{"formula": "CuAl2", "sg": "I4/mcm", "case": "randomly placed Mg atoms on Al sites, 6.2 per 100 lattice sites, or 9% of the Al sites", "xc": "DFT-PBEsol", "density of states at the Fermi level [states/(eV atom)]": 0.35}
{"formula": "RhAl", "sg": "Pm-3m", "case": "Re migration by the vacancy mechanism, on Al's site, paired with a vacancy of Al, rich limits set by the pure elements or spontaneous vacancies, ignoring other compounds", "xc": "DFT-r2SCAN", "remark": "this method missed its lab check; diffusion in real samples may be far faster", "activation energy of diffusion with equilibrium vacancies (Rh-rich) [eV]": 3.41, "activation energy of diffusion with equilibrium vacancies (Al-rich) [eV]": 5.19}
{"formula": "AlCp adsorbed on Al-terminated Ni2Al3(10-11)", "xc": "optB88-vdW//rev-vdW-DF2", "remark": "the same calculation in rev-vdW-DF2 missed its lab check on binding energies", "harmonic free energy of adsorption at 10 Pa (200 °C) [eV]": -0.50, "harmonic free energy of adsorption at 10 Pa (300 °C) [eV]": -0.26, "harmonic free energy of adsorption at 10 Pa (400 °C) [eV]": -0.03}
{"formula": "third transition state in the aqueous cleavage of the Si-O bond of SiF3-OAl(OH)3⁻ (a cluster model of a silicate of Al) by OH⁻", "case": "3 further explicit waters, etchant at 1 mol/L, associative path; at this point: 2 H transfers", "xc": "B3LYP-D4/C-PCM", "remark": "continuum solvation is poor at so high a charge", "Si-O distance (bond to the leaving group) [Å]": 1.785, "magnitude of the imaginary frequency [cm-1]": 879}
{"formula": "bare Pt(111)", "case": "reaction AlMe2* → AlMe* + Me* (further dissociation; following AlMe3 → AlMe2* + Me*; the grafted Al is bonded to three Pt of the surface), 1.07 nm² cell", "xc": "transition-state theory on r²SCAN+rVV10", "remark": "not checked against measurements; a ligand had already left the adsorbed group, unlike in the equation; its electronic state is in doubt; the starting fragment isn't quite the equation's; the starting surface has a lower form", "log10 of the rate constant of crossing the barrier in s⁻¹ (from the start of the path, 100 °C)": -7.1, "log10 of the rate constant of crossing the barrier in s⁻¹ (from the start of the path, 200 °C)": -3.1, "log10 of the rate constant of crossing the barrier in s⁻¹ (from the start of the path, 300 °C)": -0.5, "log10 of the rate constant of crossing the barrier in s⁻¹ (from the start of the path, 400 °C)": 1.3}
{"formula": "2H-MoSe2 (P63/mmc) with S on 1% of the Se sites (3.2×10²⁰ cm⁻³)", "case": "bulk layered crystal, periodic array of neutral dopants, at the undoped r2SCAN+rVV10 lattice, no spin-orbit coupling", "xc": "r²SCAN on r²SCAN+rVV10 geometries", "remark": "not checked against measurements", "dopant scattering potential for electrons (rms matrix element times cell volume, between states 0.76 Å⁻¹ apart and 0.00 eV from the band edge) [eV Å³]": 2}
{"formula": "additional O atom in a-Ti38B25N37", "case": "before zero-point correction, for one supercell, atom in its lowest-energy position 1.91 Å, 1.94 Å, 2.05 Å and 2.07 Å from four nearby Ti atoms", "xc": "RPBE on rescaled r²SCAN geometries", "remark": "not checked against measurements; a cell of the glass isn't fully settled; a learned potential made the glass", "solution energy at the most stable site (per atom, from triplet O2 gas) [eV]": -3.95}
{"formula": "ZB indium monophosphide", "case": "Cu_In", "xc": "r²SCAN+rVV10", "Bader charge of the Cu atom (defect charge -1) [e]": 0.36, "Bader charge of the Cu atom (defect charge -2) [e]": 0.30}
{"formula": "adsorbed AlH2(Me-amd) on the mixed Al/Ru-terminated RuAl(110) surface", "case": "Me-amd: N,N'-dimethylacetamidinate", "xc": "detailed balance with unit sticking on rev-vdW-DF2", "remark": "this method missed its lab check on binding energies", "log10 of the desorption rate constant in s⁻¹ (200 °C)": -24.1, "log10 of the desorption rate constant in s⁻¹ (300 °C)": -17.0, "log10 of the desorption rate constant in s⁻¹ (400 °C)": -12.0}
{"formula": "monoclinic hafnium(IV) oxide", "sg": "P2_1/c", "case": "Ni_i, total magnetic moment 1 μB for q = +3 and 0 μB for q = +2", "xc": "DD-r²SCAN", "remark": "such values missed their lab check", "relaxation energy (charge +3, from the geometry of charge +2) [eV]": 0.85, "Huang Rhys factor (charge +3, from the geometry of charge +2)": 23, "effective phonon energy (charge +3, along the +3/+2 configuration coordinate) [meV]": 29, "relaxation energy (charge +2, from the geometry of charge +3) [eV]": 0.95, "Huang Rhys factor (charge +2, from the geometry of charge +3)": 23, "effective phonon energy (charge +2, along the +3/+2 configuration coordinate) [meV]": 33}
{"formula": "cubic zinc telluride", "case": "Ge_Zn, total magnetic moment 0 μB for q = +2 and 1 μB for q = +1", "xc": "HISS", "remark": "this method missed its lab check", "transition level above valence band (+2/+1) [eV]": 0.72, "transition level below conduction band (+2/+1) [eV]": 1.91}
{"formula": "ZrSiO4", "sg": "I41/amd", "case": "La on Zr's site next to La on Zr's site, charge +2, spin 2, about C2 symmetry, nucleus: O with 1 Si at 1.65 Å and 2 Zr at 2.20 to 2.30 Å, 2.3 Å from the atom with the most spin, mean of 2 alike", "xc": "r²SCAN on HSE06 geometries", "remark": "the defect's images may have set the spin's place; in a test radical the isotropic part was over 25% off the all-electron value", "isotropic ¹⁷O hyperfine coupling a [MHz]": -13.6, "axial ¹⁷O hyperfine coupling b (A∥ = a + 2b) [MHz]": -11.7}